compound; space group; system; method; remark; result
tetragonal Sc4FeGa3; P4/mmm; (110) facet, 4.5 Å slab; HSE06; -; theoretical bandgap 0.0 eV
orthorhombic SbPS3; Pmn21; -; r2SCAN+D4; -; theoretical bandgap 0.9 eV
La2NiSn4; Amm2; -; r2SCAN; -; density of states within about 0.2 eV of the Fermi energy 0.436 states/eV per atom
Ca6Zn5Sn; Immm; (100) surface, 7.7 Å film; r2SCAN+D3(BJ); -; theoretical bandgap 0.0 eV
monoclinic MnCu2Zn6; C2/m; -; HSE06; not the ground state; net magnetization 0.4 μB/atom
Ta4OsRu3; C2; -; PBEsol; -; average volume per atom 16 Å^3/atom
cubic tellurium; Pm-3m; (001) facet, 13.0 Å slab; LDA; -; surface formation energy 0.3 J m⁻²
monoclinic Ti6Al2PN; C2/m; -; r2SCAN; -; bulk elastic modulus 136 GPa
monoclinic InGa5Se2S4; Cm; -; rev-vdW-DF2; -; "theoretical largest spacing between adjacent energy levels near the Fermi level 1.051 eV; theoretical energy gap between occupied and unoccupied states 1.051 eV"
monoclinic InVO4; C2/m; Ge substituting for V (site 1 of 2), 1 in 4; PBEsol+SOC; -; "total spin magnetic moment of the cell 0.999 Bohr magnetons; maximum spin magnetic moment on a single atom 0.327 Bohr magnetons; maximum absolute local orbital moment 0.004 Bohr magnetons"
TiHfCN; P4mm; V substituting for Ti (next to 5 C and 1 N), 1 in 12; PBEsol; -; substitution energy E_sub 1.3 eV
ZrCoPt2; -; slab model of the (100) surface, thickness ≈ 8 Å, indexed as {110} in the underlying tetragonal cell, Fe substituted for the outermost Co; r2SCAN; -; vacuum work function 4.2 eV
monoclinic Y3Sc5C2N2S4; Cm; -; r2SCAN; -; "average distance from Y to its 6 nearest neighbors 2.556 Å; average distance from Sc to its 6 nearest neighbors 2.528 Å"
orthorhombic MgYCu; Pbcm; Al incorporated on the Mg sublattice (AlMg), 1-in-8 replacement; SG4; -; substitution energy E_sub -0.7 eV
monoclinic divanadium trioxide; C2/m; (100) facet, 9.9 Å slab; PBEsol+DMFT; -; "max. long-lived d moment (PM state) 0.647 Bohr magnetons; max. instantaneous d moment 1.780 Bohr magnetons; effective mass enhancement 1.787"
orthorhombic Zn6S5Se; C222; Ga incorporated on the Zn sublattice (GaZn) (next to 4 S), 1-in-12 replacement; BEEF-vdW; -; "theoretical largest spacing between adjacent energy levels near the Fermi level 1.653 eV; theoretical energy gap between occupied and unoccupied states 0.000 eV"